Simulation summary

Ge3CO8 (C2)
functional: PBEsol
remark: doubtful
hole effective mass (harmonic mean over directions): 5.099 m_0

ordered Ga<sub>2.5</sub>Al<sub>1.5</sub>N<sub>3</sub>As (P3m1)
functional: MACE-MPA-0 (machine-learned potential)
softest optical mode frequency at q = 0 (negative if unstable): 35.58 cm-1

MoTiSi (Ima2)
functional: PET-MAD-S 1.6 (machine-learned potential)
average volume per atom: 14.7 Å^3/atom

stannite-type SnHgCu<sub>2</sub>Se<sub>4</sub>, ε_[110] = +1%, uniaxial
functional: PBEsol
remark: without LO-TO splitting
highest optical phonon frequency at Γ: 223 cm-1

NiRuCa<sub>2</sub>Ge<sub>2</sub> (P-4m2)
functional: PBEsol
average volume per atom: 19.2 Å^3/atom

Rb<sub>3</sub>Cs<sub>3</sub>Cl<sub>2</sub>Br<sub>4</sub> (C2)
functional: r2SCAN
average volume per atom: 43.2 Å^3/atom

AlMnSi (I4mm)
functional: r2SCAN
bulk modulus B<sub>0</sub>: 188 GPa

RhScMg (P-62m)
functional: r2SCAN
D(E) averaged from about 0.2 eV below to about 0.2 eV above E<sub>F</sub>: 0.583 states/eV per atom

Tl<sub>2</sub>TeCl<sub>2</sub>Br<sub>4</sub> (I4/m)
functional: vdW-DF-C09
ΔE<sub>f</sub>: -1.01 eV per atom

B<sub>5</sub>AlN<sub>4</sub>As<sub>2</sub> (P3m1)
functional: HSE06
D(E) averaged from about 0.4 eV below to about 0.4 eV above E<sub>F</sub>: 0.072 states/eV per atom

WAg<sub>2</sub>S<sub>4</sub> (I-42m), ε_[100] = +1%, uniaxial
functional: HSE06
calculated energy band gap: 1.97 eV

Ti<sub>3</sub>La<sub>4</sub>O<sub>12</sub> (R-3), (11-20)-plane biaxial strain: +2.4%
functional: PET-OMat-S (machine-learned potential)
strain-induced change in total energy: 10.81 meV per atom
half-trace of the in-plane stress tensor (compression negative): 5.409 GPa

ZrLi<sub>2</sub>KCsSe<sub>4</sub> (P2), ε_[100] = -2%, uniaxial
functional: r2SCAN
distance from potassium to the furthest atom in its first coordination sphere: 4.465 Å
mean transverse strain ε<sub>trans</sub>: 0.457 %

HfNbMoN3 (P312)
functional: HSE06
remark: without LO-TO splitting
highest optical phonon frequency at Γ: 609 cm-1

Nb4VCrMn6 (I4/mmm)
functional: PBEsol
bulk modulus B<sub>0</sub>: 248 GPa

Au3Ni (P63/mmc)
functional: r2SCAN
density ρ: 17.05 g/cm^3
mean nearest-neighbour distance: 2.766 Å
lattice constant a: 5.613 Å
cell length c: 4.638 Å
average Ni-site bond length (12 nearest neighbors): 2.809 Å

ordered Sn<sub>0.5</sub>Si<sub>0.5</sub>O<sub>2</sub> (Cmmm)
functional: r2SCAN
softest optical mode frequency at q = 0 (negative if unstable): 150.2 cm-1
lattice thermal conductivity (κ<sub>xx</sub> + κ<sub>yy</sub> + κ<sub>zz</sub>)/3 at 300 K: 29.28 W/m-K
isotropic average of the lattice thermal conductivity tensor at 300 K in the absence of isotopic disorder: 30.43 W/m-K

ordered InAs<sub>0.25</sub>P<sub>0.75</sub> (Cm)
functional: PBEsol
hole effective mass (harmonic mean over directions): 0.089 m_0
Voigt–Reuss–Hill shear modulus: 30.22 GPa
aggregate Young's modulus Y (VRH): 78.26 GPa
VRH Poisson's ratio: 0.295
Vickers hardness H<sub>V</sub> from an empirical formula: 4.563 GPa

AgCuTi<sub>4</sub>Zr<sub>2</sub>N<sub>2</sub> (I4/mmm)
functional: r2SCAN
ΔE<sub>f</sub>: -0.85 eV per atom

AlInO2 (I4mm), -1% uniaxial strain along [110]
functional: DD-r2SCANH
calculated energy band gap: 4.21 eV

MoPt3Cu2 (P4/mmm)
functional: mBEEF
average volume per atom: 13.6 Å^3/atom

Rb2LiScF6 (Fm-3m)
functional: HSE06
lattice constant a: 8.387 Å
density ρ: 3.792 g/cm^3
mean nearest-neighbour distance: 2.232 Å

open-framework Si (Si24), ε_[010] = +0.8%, uniaxial
functional: PBEsol
strain-induced change in total energy: 0.739 meV per atom
tension-positive uniaxial stress: 1.405 GPa

HgMg4STe4 (R3m)
functional: PET-MAD-S 1.6 (machine-learned potential)
remark: without LO-TO splitting
highest optical phonon frequency at Γ: 361 cm-1